Computed values

germanium monoselenide (space group R-3m), n-type carriers by r2SCAN with spin–orbit coupling (remark: The undoped crystal's own electrons and holes change the coefficient by 10 μV/K or more up to 10¹⁹ per cm³ at 300 K, up to 10²⁰ at 600 K and up to 10²⁰ at 900 K, and the second set's often at heavier doping and lower temperature too. Those values hang on the gap, and on giving electrons and holes the same relaxation time. r2SCAN usually makes a gap too narrow. HSE06 gives these bands a gap of 0.19 eV) → thermoelectric power at 900 K and a carrier density of 1e+18 cm⁻³ -83 uV/K, thermoelectric power at 900 K and a carrier density of 1e+19 cm⁻³ -93 uV/K, thermoelectric power at 900 K and a carrier density of 1e+20 cm⁻³ -161 uV/K, thermoelectric power at 900 K and a carrier density of 1e+21 cm⁻³ -110 uV/K
BaSn2Sr3 (space group Pmc21), n-type carriers by HSE06 with spin–orbit coupling → thermoelectric power at 900 K and a carrier density of 1e+18 cm⁻³ -267 uV/K, thermoelectric power at 900 K and a carrier density of 1e+19 cm⁻³ -308 uV/K, thermoelectric power at 900 K and a carrier density of 1e+20 cm⁻³ -176 uV/K, thermoelectric power at 900 K and a carrier density of 1e+21 cm⁻³ -89 uV/K